Relaxed structures from a DFT study of an O vacancy near the interface of Al2O3 on In-terminated InAs(001)

They can include metastable forms and reference structures, such as a clean host or a free molecule. Learned potentials proposed many of the starting structures, and made any amorphous part.

A periodic cell (Al62As40H2In48O103), relaxed in r2SCAN:
255
Lattice="12.2171 0 0 0 12.2171 0 -0.1269 -0.2775 28.9809" pbc="T T T"
In 3.299 5.411 0.051
In 2.685 0.131 0.361
In 6.142 2.903 0.416
In 8.958 6.122 0.522
In 6.335 8.745 0.485
In 11.935 8.987 0.471
In 9.209 11.827 0.564
As 1.373 4.166 1.437
As 4.462 7.313 1.62
As 4.418 1.478 1.829
As 1.442 10.525 1.776
As 10.722 1.294 1.879
As 7.529 4.499 1.978
As 7.429 10.58 1.975
As 10.624 7.394 2.069
In 0.067 5.772 3.225
In 3.009 8.929 3.196
In 9.14 2.915 3.308
In 2.862 2.987 3.309
In 5.942 5.991 3.407
In 9.058 9.017 3.408
In 0.021 12.031 3.428
In 5.895 12.134 3.406
As 7.558 1.396 4.838
As 1.495 7.411 4.781
As 4.445 10.472 4.845
As 1.485 1.396 4.918
As 4.424 4.435 4.896
As 10.689 4.386 4.855
As 7.511 7.497 4.909
As 10.62 10.536 4.904
In 9.095 5.929 6.33
In 12.152 8.926 6.34
In 6.012 2.903 6.373
In 12.128 2.865 6.437
In 2.96 5.978 6.448
In 6.015 9.027 6.426
In 2.98 12.032 6.398
In 9.058 12.068 6.395
As 4.511 1.351 7.918
As 10.57 1.367 7.947
As 1.424 4.415 7.949
As 7.55 4.435 7.891
As 10.597 7.436 7.9
As 1.424 10.504 7.884
As 4.526 7.482 7.962
As 7.535 10.558 7.955
In 2.964 2.874 9.438
In 9.065 8.973 9.427
In 3.008 9.06 9.424
In 12.106 12.022 9.418
In 9.043 2.917 9.453
In 6.04 5.922 9.484
In 12.068 5.89 9.472
In 6.027 12.092 9.508
As 1.476 7.454 10.833
As 10.596 10.505 10.947
As 1.395 1.36 10.958
As 7.537 1.438 11.034
As 4.501 4.356 10.989
As 7.565 7.455 11.008
As 4.467 10.592 11.022
As 10.549 4.373 11.066
In 2.922 5.928 12.402
In 0.008 8.97 12.356
In 2.94 -0.056 12.548
In 5.994 8.991 12.492
In 9.081 12.063 12.46
In 12.083 2.801 12.566
In 5.99 2.897 12.64
In 9.093 5.978 12.61
As 4.345 7.497 13.913
As 10.817 7.482 13.925
As 7.472 10.627 13.934
As 1.392 4.43 13.995
As 1.389 10.552 13.963
As 10.626 1.203 14.168
As 4.438 1.371 14.21
As 7.446 4.528 14.185
In 9.208 9.159 15.179
In 8.742 2.567 15.348
In 3.172 3.281 15.508
In 2.9 9.131 15.539
In -0.021 5.947 15.599
In 5.727 6.021 15.621
H 8.292 7.69 15.707
In 11.988 11.664 15.708
In 5.87 11.857 15.717
O 7.172 1.317 15.983
O 4.692 10.092 16.14
O 10.999 9.891 16.281
O 4.004 5.011 16.476
O 10.943 5.178 16.939
O 6.363 7.593 16.873
O 1.394 6.737 17.02
O 1.171 0.084 17.19
O 3.751 7.703 17.199
Al 5.132 8.778 17.245
O 8.238 9.845 17.238
O 2.352 2.65 17.326
O 8.879 2.682 17.398
O 1.744 9.641 17.5
Al 3.037 6.082 17.554
Al 7.93 8.095 17.569
O 11.42 1.791 17.747
O 9.73 7.773 17.683
Al 7.226 1.374 17.754
O 5.972 0.096 17.922
Al 0.892 1.696 17.881
O 8.15 5.378 17.854
Al 9.789 6.003 17.868
Al 10.768 9.203 17.886
Al 1.36 8.088 18.183
O 8.628 0.473 18.425
Al 1.837 11.176 18.378
Al 8.647 10.963 18.515
Al 8.167 3.799 18.556
Al 9.947 1.769 18.68
O 6.663 2.815 18.698
O 5.617 9.653 18.651
O 10.411 10.681 18.794
O 2.596 4.918 18.941
Al 2.876 3.167 18.965
O 12.015 8.483 18.966
Al 5.064 11.29 19.009
O 3.383 11.545 18.964
O 7.477 7.781 19.273
O 5.505 5.19 19.402
O 2.394 7.397 19.424
O 1.54 2.12 19.547
O 9.975 5.92 19.617
O 9.166 3.056 19.831
Al 6.392 6.543 19.911
O 0.754 11.557 19.851
Al 5.729 3.584 20.005
O 8.037 10.237 19.953
O 4.154 2.712 20.125
Al 11.167 11.538 20.145
Al 6.556 9.195 20.197
O 10.599 0.965 20.276
Al 1.948 5.745 20.44
O 0.215 6.202 20.394
O 11.494 3.399 20.48
O 5.275 7.843 20.452
Al 11.135 5.051 20.575
Al 3.566 7.935 20.626
Al 11.663 7.866 20.629
O 5.556 10.911 20.767
Al 0.79 2.794 20.979
Al 9.13 6.592 21.057
O 9.916 8.16 21.079
Al 10.056 2.414 21.338
O 7.488 6.086 21.258
O 3.028 9.484 21.264
Al 1.53 -0.02 21.37
O 6.585 3.644 21.526
O 1.721 4.202 21.464
Al 8.902 9.78 21.451
O 10.588 10.571 21.528
O 3.104 6.51 21.59
O 3.267 0.203 21.669
O 5.824 1.239 21.816
Al 4.146 1.821 21.757
O 7.371 8.82 21.934
Al 4.1 10.779 21.894
O 10.161 5.425 22.015
O 0.378 8.281 22.01
O 0.804 1.427 22.073
O 8.744 1.674 22.276
Al 6.57 11.898 22.295
O 0.849 10.967 22.41
O 8.222 11.212 22.354
Al 1.713 9.394 22.549
Al 7.095 2.38 22.728
Al 7.02 5.115 22.684
O 3.52 2.984 22.966
O 11.009 3.017 22.965
O 5.289 5.221 23.084
Al 4.039 6.471 23.067
Al 11.443 10.805 23.088
O 5.337 11.016 23.182
Al 1.833 4.335 23.303
O 4.883 7.942 23.302
Al 8.978 0.247 23.419
O 0.468 5.508 23.429
Al 6.61 8.145 23.383
O 10.86 0.261 23.482
O 8.048 3.916 23.503
Al 12.09 1.691 23.647
Al 10.907 4.901 23.605
O 2.962 10.429 23.631
O 7.197 0.675 23.831
Al 0.279 7.34 23.808
O 1.982 8.156 23.773
O 7.362 6.584 23.903
Al 4.61 3.879 24.046
O 5.954 2.743 24.239
O 3.098 5.385 24.211
O 11.596 9.456 24.184
O 1.068 3.071 24.284
O 10.768 6.681 24.26
Al 4.216 11.323 24.454
O 8.977 11.368 24.919
O 6.659 9.08 24.954
O 4.408 0.673 25.113
Al 2.678 9.147 25.104
O 0.641 0.855 25.249
Al 8.371 3.642 25.182
Al 6.404 1.31 25.339
O 10.073 4.233 25.269
Al 7.526 10.507 25.508
Al 7.319 6.366 25.693
O 0.585 7.6 25.677
O 4.265 10.143 25.758
O 8.123 2.043 25.919
Al 1.302 2.418 25.897
Al 3.743 5.979 25.916
O 3.556 7.787 25.864
Al 12.041 9.267 25.892
Al 10.475 6.861 25.965
O 1.493 10.159 26.037
O 7.225 4.622 26.147
Al 5.218 8.483 26.078
O 6.459 11.747 26.208
O 5.728 6.802 26.302
O 8.759 7.091 26.37
Al 0.717 11.758 26.441
O 11.433 10.881 26.48
Al 9.76 11.189 26.506
Al 5.529 4.047 26.644
Al 4.06 1.364 26.69
O 5.608 2.218 26.822
O 2.764 2.418 26.755
Al 10.901 4.064 26.85
O 11.522 5.714 26.943
O 10.766 8.384 26.87
O 8.48 9.984 26.891
O 0.138 3.089 27.001
O 2.426 5.663 27.1
Al 0.883 6.61 27.125
Al 5.142 10.962 27.109
Al 8.726 1.769 27.59
O 9.593 0.239 27.657
Al 9.13 8.563 27.698
O 5.582 9.363 27.668
O 4.044 -0.082 27.77
O 10.01 2.94 27.895
O 0.993 0.366 28.005
H 9.335 5.176 28.007
O 5.014 4.267 28.356
O 0.973 7.542 28.552
In 11.913 2.022 28.797
O 8.002 7.689 28.809
O 7.594 1.445 28.857
O 10.008 9.698 28.943

A periodic cell (Al62As40H2In48O103, charge +1, net moment 1 μB), relaxed in r2SCAN:
255
Lattice="12.2171 0 0 0 12.2171 0 -0.1269 -0.2775 28.9809" pbc="T T T"
In 2.605 0.109 0.367
In 2.39 6.218 0.439
In 8.889 6.208 0.502
In 6.31 8.883 0.456
In 6.166 2.505 0.564
In 9.176 11.928 0.617
In 11.787 9.021 0.673
As 1.108 4.225 1.547
As 4.407 7.471 1.629
As 7.373 4.495 1.79
As 1.374 10.534 1.821
As 4.264 1.415 1.942
As 10.699 1.379 1.912
As 7.373 10.65 2.015
As 10.455 7.401 2.19
In 9.003 2.963 3.272
In 2.748 3.088 3.325
In 5.829 5.956 3.348
In 2.95 8.984 3.305
In 12.092 5.764 3.39
In 8.918 9.067 3.501
In 5.802 12.104 3.518
In 12.159 12.063 3.468
As 7.478 1.427 4.844
As 1.397 7.432 4.812
As 1.419 1.433 4.925
As 10.498 4.364 4.93
As 4.343 4.464 4.905
As 7.378 7.462 4.896
As 10.544 10.565 4.933
As 4.356 10.482 4.956
In 5.931 2.916 6.391
In 8.964 5.951 6.392
In 12.07 8.95 6.379
In 8.982 12.098 6.418
In 12.03 2.856 6.46
In 2.874 6.002 6.472
In 5.934 8.987 6.478
In 2.886 12.083 6.46
As 4.453 1.369 7.948
As 1.348 4.414 7.943
As 7.456 4.428 7.931
As 10.521 7.442 7.913
As 1.354 10.514 7.913
As 10.503 1.358 7.984
As 4.448 7.46 8.009
As 7.475 10.547 7.95
In 2.896 2.89 9.447
In 8.999 8.973 9.443
In 2.944 9.066 9.447
In 8.982 2.921 9.472
In 5.97 5.909 9.534
In 12.005 5.893 9.473
In 12.045 12.017 9.455
In 5.973 12.076 9.509
As 1.421 7.447 10.843
As 1.359 1.354 10.962
As 7.492 1.413 11.032
As 4.438 4.341 11.022
As 7.522 7.439 11.029
As 10.548 10.475 10.964
As 4.433 10.571 11.033
As 10.506 4.37 11.068
In 2.874 5.934 12.412
In -0.032 8.959 12.38
In 2.914 -0.064 12.534
In 12.04 2.788 12.547
In 5.948 8.96 12.505
In 9.045 12.044 12.452
In 5.954 2.867 12.632
In 9.07 5.97 12.62
As 7.468 10.574 13.931
As 1.372 4.396 13.979
As 10.815 7.437 13.959
As 4.319 7.462 13.957
As 1.367 10.558 13.956
As 10.617 1.17 14.138
As 4.446 1.306 14.209
As 7.428 4.493 14.173
In 9.23 9.144 15.181
In 8.728 2.517 15.282
In 3.174 3.231 15.435
In 2.896 9.148 15.508
In 0.005 5.892 15.615
In 5.73 5.956 15.62
H 8.284 7.684 15.742
In 11.986 11.679 15.709
In 5.895 11.789 15.708
O 7.193 1.254 15.978
O 4.695 10.032 16.189
O 11.016 9.888 16.287
O 4.022 4.913 16.483
O 6.364 7.5 16.924
O 10.993 5.131 16.983
O 1.421 6.633 17.069
O 1.242 0.03 17.175
O 2.359 2.63 17.274
O 8.982 2.625 17.33
O 3.744 7.619 17.302
Al 5.123 8.684 17.258
O 8.223 9.816 17.252
Al 3.067 5.982 17.547
Al 7.952 8.059 17.539
O 1.768 9.567 17.482
Al 7.285 1.303 17.734
O 11.5 1.719 17.669
O 9.765 7.76 17.668
Al 0.963 1.639 17.861
O 8.217 5.358 17.892
Al 9.848 6.002 17.87
Al 10.841 9.155 17.873
O 6.056 0.013 17.954
Al 1.447 8.012 18.193
Al 1.888 11.105 18.34
O 8.702 0.432 18.416
Al 8.295 3.745 18.482
Al 8.675 10.917 18.518
Al 10.034 1.715 18.596
O 6.781 2.794 18.621
O 5.658 9.547 18.66
O 10.433 10.601 18.811
Al 2.934 3.134 18.874
O 3.442 11.457 18.908
O 2.635 4.872 18.992
O 12.073 8.416 18.963
Al 5.109 11.182 18.968
O 5.51 5.183 19.32
O 7.555 7.746 19.288
O 1.637 2.084 19.543
O 2.396 7.361 19.526
O 10.063 5.962 19.621
O 9.318 3.045 19.766
Al 5.793 3.574 19.848
O 0.812 11.483 19.825
O 4.28 2.611 19.905
Al 6.437 6.495 19.86
O 8.046 10.252 19.997
Al 11.228 11.488 20.106
O 10.737 0.937 20.191
Al 6.603 9.12 20.192
O 11.646 3.395 20.472
Al 2.005 5.724 20.493
O 0.262 6.152 20.492
O 5.336 7.769 20.503
Al 11.159 5.018 20.576
Al 11.709 7.819 20.624
Al 3.624 7.868 20.671
O 5.574 10.761 20.78
Al 0.943 2.785 20.996
Al 9.14 6.603 21.014
O 9.958 8.154 21.106
Al 10.246 2.377 21.239
O 7.515 6.041 21.231
Al 1.582 -0.051 21.32
O 3.085 9.411 21.31
O 6.095 1.103 21.428
Al 4.369 1.586 21.41
O 6.645 3.605 21.386
O 3.343 0.092 21.5
Al 8.95 9.757 21.464
O 10.604 10.588 21.524
O 1.816 4.192 21.585
O 3.138 6.494 21.69
O 7.408 8.793 21.944
Al 4.115 10.716 21.942
O 10.125 5.382 22
O 0.392 8.29 22.025
Al 6.605 11.746 22.049
O 0.874 1.393 22.057
O 8.912 1.608 22.113
Al 7.298 2.28 22.37
O 0.895 10.953 22.397
O 8.234 11.191 22.432
Al 1.749 9.38 22.54
Al 7.034 5.055 22.631
O 3.938 2.535 22.752
O 11.062 3.015 22.927
O 5.324 5.132 23.015
Al 11.483 10.815 23.061
Al 4.072 6.376 23.174
O 5.367 11.207 23.168
Al 9.018 0.301 23.37
Al 1.67 4.486 23.37
Al 6.651 8.099 23.381
O 10.9 0.261 23.461
O 7.832 3.715 23.505
O 0.392 5.64 23.491
O 4.91 7.866 23.468
Al -0.077 1.69 23.61
Al 10.863 4.976 23.602
O 3.032 10.506 23.601
O 7.169 1.014 23.732
Al 4.496 3.759 23.775
Al 0.184 7.503 23.814
O 7.392 6.523 23.883
O 1.981 8.232 23.85
O 3.19 5.05 24.129
O 1.104 3.09 24.246
O 10.67 6.765 24.234
O 11.587 9.441 24.157
Al 4.232 11.491 24.435
O 6.727 9.173 24.863
O 8.94 11.584 24.93
O 5.544 3.088 25.019
Al 2.71 9.238 25.142
O 0.677 0.887 25.2
Al 8.35 3.631 25.16
O 10.031 4.222 25.172
O 4.519 0.77 25.262
Al 6.373 1.323 25.303
Al 7.566 10.586 25.472
Al 7.34 6.426 25.689
O 0.504 7.679 25.685
O 4.307 10.268 25.698
Al 1.284 2.459 25.88
Al 10.424 6.976 25.942
Al 12.015 9.342 25.893
O 7.943 2.115 26.024
Al 5.282 8.64 25.963
O 1.49 10.215 26.033
O 3.574 7.965 26.069
O 7.342 4.706 26.162
O 5.759 6.964 26.217
O 6.507 11.833 26.169
O 8.73 7.239 26.339
O 11.424 10.957 26.376
Al 0.721 11.816 26.408
Al 9.776 11.337 26.487
Al 5.79 3.876 26.599
O 2.742 2.465 26.717
Al 3.957 6.314 26.659
Al 10.828 4.097 26.795
O 11.437 5.747 26.846
O 8.538 10.096 26.842
Al 4.064 1.468 26.856
O 0.036 3.082 26.929
O 10.772 8.449 26.919
Al 0.73 6.682 27.101
Al 5.165 11.067 27.08
O 2.307 5.925 27.249
O 4.687 4.916 27.324
O 5.556 2.286 27.415
O 9.76 0.38 27.642
Al 8.708 1.783 27.626
O 5.67 9.477 27.58
Al 9.116 8.674 27.711
O 4.036 -0.057 27.816
O 9.875 3.064 27.856
O 0.975 0.398 27.969
H 9.371 5.356 27.995
In 11.81 1.996 28.735
O 0.755 7.379 28.714
O 7.96 7.788 28.777
O 7.699 1.19 28.926
O 9.963 9.791 28.96

A periodic cell (Al62As40H2In48O103, charge +1, net moment 1 μB), relaxed in r2SCAN:
255
Lattice="12.2171 0 0 0 12.2171 0 -0.1269 -0.2775 28.9809" pbc="T T T"
O 8.168 8.15 0.014
In 2.666 0.392 0.264
In 6.261 8.826 0.453
In 8.918 6.239 0.612
In 11.912 9.2 0.759
In 9.305 11.799 0.803
In 6.045 3.314 0.98
As 1.455 4.333 1.358
As 4.405 7.364 1.561
As 1.512 10.761 1.807
As 10.73 1.447 1.891
As 4.439 1.501 1.903
As 7.366 10.629 2.023
As 10.581 7.482 2.173
As 7.639 4.743 2.348
In 0.099 5.855 3.242
In 3.011 9.023 3.175
In 2.837 3.072 3.302
In 9.184 2.942 3.497
In 5.821 6.181 3.533
In 8.976 9.087 3.509
In 0.001 12.164 3.482
In 5.92 12.181 3.53
As 1.509 7.505 4.783
As 7.557 1.446 4.944
As 4.375 4.495 4.931
As 10.746 4.482 4.917
As 4.428 10.519 4.889
As 10.619 10.606 4.918
As 1.485 1.504 4.952
As 7.463 7.595 5.027
In 5.981 2.975 6.421
In 9.09 5.986 6.37
In 12.149 8.986 6.354
In 2.968 12.1 6.418
In 12.148 2.946 6.509
In 2.93 6.05 6.481
In 5.983 9.125 6.529
In 9.079 12.103 6.463
As 4.514 1.384 7.947
As 7.559 4.471 7.913
As 10.611 7.484 7.921
As 1.429 10.549 7.893
As 10.596 1.412 7.981
As 1.445 4.477 8.008
As 4.519 7.513 8.003
As 7.554 10.609 8.021
In 2.999 9.095 9.439
In 12.12 12.047 9.435
In 6.028 -0.091 9.547
In 2.978 2.905 9.464
In 9.041 2.938 9.468
In 6.051 5.947 9.5
In 12.066 5.934 9.506
In 9.074 8.991 9.46
As 1.491 7.483 10.859
As 1.424 1.364 10.963
As 4.543 4.36 11.002
As 7.585 7.453 11.029
As 10.621 10.516 10.958
As 4.487 10.585 11.041
As 7.564 1.442 11.06
As 10.559 4.381 11.07
In 2.971 5.948 12.377
In 0.022 8.992 12.375
In 2.955 -0.07 12.539
In 12.091 2.788 12.539
In 6 8.963 12.502
In 9.111 12.057 12.468
In 6.013 2.883 12.647
In 9.105 5.962 12.616
As 1.448 4.408 13.915
As 10.843 7.462 13.918
As 7.514 10.581 13.926
As 4.397 7.444 13.961
As 1.423 10.549 13.979
As 10.689 1.171 14.159
As 4.472 1.321 14.204
As 7.491 4.474 14.192
In 9.225 9.097 15.175
In 8.801 2.509 15.314
In 3.159 3.211 15.438
In 0.049 5.899 15.508
In 2.936 9.104 15.517
In 5.765 5.892 15.638
H 8.258 7.634 15.699
In 12.013 11.632 15.724
In 5.901 11.785 15.665
O 7.242 1.228 15.953
O 4.748 9.994 16.167
O 11.018 9.855 16.276
O 4.02 4.886 16.492
O 10.975 5.021 16.75
O 1.405 6.622 17.034
O 6.393 7.4 16.992
O 1.238 -0.001 17.214
O 2.272 2.603 17.249
O 3.771 7.599 17.23
Al 5.176 8.635 17.22
O 8.309 9.696 17.282
O 8.997 2.568 17.37
Al 3.054 5.984 17.527
O 1.765 9.544 17.478
O 9.805 7.651 17.604
Al 7.994 7.938 17.563
Al 7.286 1.256 17.706
O 8.209 5.274 17.739
Al 9.866 5.873 17.695
O 11.448 1.612 17.769
O 6.038 -0.021 17.902
Al 0.913 1.598 17.897
Al 10.787 9.125 17.854
Al 1.386 7.995 18.163
O 8.656 0.371 18.442
Al 1.882 11.065 18.371
Al 8.281 3.712 18.474
Al 8.671 10.859 18.521
O 6.775 2.741 18.597
O 5.776 9.497 18.592
Al 9.976 1.65 18.679
Al 2.884 3.098 18.829
O 10.429 10.587 18.803
O 12.044 8.422 18.949
Al 5.137 11.104 18.917
O 3.462 11.349 18.915
O 2.629 4.838 18.961
O 5.517 5.086 19.341
O 10.028 5.793 19.446
O 2.396 7.325 19.441
O 7.658 7.574 19.361
O 1.591 2.102 19.566
O 4.258 2.459 19.744
O 9.197 2.977 19.829
Al 5.739 3.454 19.796
Al 6.377 6.426 19.899
O 0.794 11.478 19.862
O 8.043 10.161 19.977
Al 11.203 11.461 20.12
Al 6.587 9.081 20.201
O 10.625 0.885 20.291
Al 1.97 5.699 20.43
O 0.24 6.163 20.377
O 5.301 7.745 20.382
O 11.566 3.364 20.486
Al 11.145 5.018 20.533
Al 3.596 7.829 20.615
Al 11.672 7.802 20.598
Al 9.035 6.604 20.709
O 5.544 10.649 20.723
Al 0.881 2.79 21.029
O 9.912 8.121 20.954
Al 4.278 1.454 21.276
Al 10.131 2.364 21.312
O 7.461 6 21.268
O 2.979 9.328 21.291
Al 1.511 -0.089 21.396
O 5.981 0.876 21.448
Al 8.964 9.678 21.432
O 3.281 -0.013 21.501
O 6.339 3.37 21.47
O 10.64 10.485 21.506
O 1.692 4.257 21.595
O 3.16 6.421 21.585
O 10.135 5.569 21.848
Al 4.083 10.597 21.854
O 7.325 8.796 21.967
O 0.812 1.381 22.086
O 0.303 8.244 22.052
Al 6.634 11.572 22.158
O 8.801 1.63 22.282
Al 7.104 1.987 22.401
O 8.335 11.081 22.394
O 3.84 2.614 22.473
O 0.846 10.898 22.458
Al 1.687 9.31 22.562
O 10.922 2.994 22.923
Al 5.181 3.545 22.899
Al 7.163 5.557 22.933
O 5.363 5.251 23.093
Al 4.031 6.417 23.117
Al 11.421 10.774 23.077
O 5.351 10.86 23.112
O 4.77 7.96 23.238
Al 1.483 4.657 23.355
Al 8.98 0.181 23.46
O 10.845 0.206 23.482
O 8.442 4.519 23.467
O 0.107 5.697 23.489
Al 6.441 8.374 23.468
Al 12.041 1.736 23.62
Al 10.42 5.003 23.551
O 2.985 10.482 23.582
O 7.119 0.512 23.671
Al 12.068 7.52 23.777
O 6.429 2.816 23.913
O 1.85 8.262 23.974
O 7.196 6.874 24.111
O 1.044 3.185 24.176
O 2.779 5.678 24.171
O 11.501 9.387 24.194
O 10.407 6.82 24.29
Al 4.279 11.433 24.345
O 4.446 0.835 24.838
Al 8.283 3.711 25.009
O 6.45 9.273 25.029
O 8.893 11.475 25.044
Al 6.424 1.366 25.144
Al 2.646 9.524 25.125
O 0.528 1.035 25.236
O 10.017 4.236 25.284
Al 2.259 6.867 25.445
Al 7.429 10.611 25.592
O 8.146 2.099 25.767
Al 1.247 2.618 25.822
O 0.513 7.544 25.756
O 4.135 10.441 25.785
Al 7.163 6.518 25.898
O 3.407 8.115 25.931
Al 11.916 9.396 25.943
Al 10.238 6.926 26.01
O 1.311 10.336 25.999
O 7.18 4.713 26.06
O 6.394 11.922 26.187
Al 5.095 8.618 26.28
Al 4.026 1.592 26.403
O 5.552 2.402 26.365
Al 0.55 11.948 26.434
O 11.264 11.053 26.482
O 2.748 2.644 26.581
O 8.619 7.188 26.557
O 5.776 7.098 26.699
Al 9.579 11.317 26.7
Al 10.845 4.101 26.816
O 10.674 8.464 26.816
O 0.175 3.335 26.973
O 2.048 5.881 26.963
O 8.347 10.037 26.97
O 11.184 5.814 27.092
Al 5.048 11.223 27.112
Al 6.23 3.736 27.228
Al 0.496 6.674 27.375
Al 8.637 1.99 27.518
O 3.985 0.265 27.635
O 9.082 0.325 27.844
Al 9.087 8.661 27.773
O 5.41 9.649 27.764
O 10.076 2.921 27.864
O 0.909 0.549 27.96
H 8.922 5.068 28.144
O 7.274 2.757 28.312
O 5.047 4.302 28.404
In 3.177 5.289 28.701
O 0.763 7.702 28.674
In 12.016 2.265 28.854
O 10.074 9.861 28.873
